Simulation summary

Within DFT (PBEsol), a (110)-oriented PdNi$_3$B$_2$ surface (space group #42) (3.7 Å thick film) (remark: doubtful: the cells may differ in a second way, such as a distortion that only some of them made, so their differences needn't come from the stated change) is found to have a surface energy of 2.10 J/m2. Ag substituting for Sr in orthorhombic SrSnO3 (space group Pnma) (1 in 8) was studied in r2SCAN meta-GGA, where its calculated widest gap near the Fermi level equals 2.027 eV and its calculated gap between filled and empty levels equals 0.387 eV. Experiment gives undoped SrSnO3 (perovskite, Pnma) an optical gap of 4.06 eV.